1. monoclinic FeB$_2$O$_3$F$_2$ (No. 8): PBEsol+U+V (U and V by linear response) largest atomic magnetic moment from PBEsol+U+V 3.44 μB
2. monoclinic Mn$_4$NCl$_5$ (No. 12), element: Mn: PBEsol+U+V (U and V by linear response) largest atomic magnetic moment from PBEsol+U+V 4.13 μB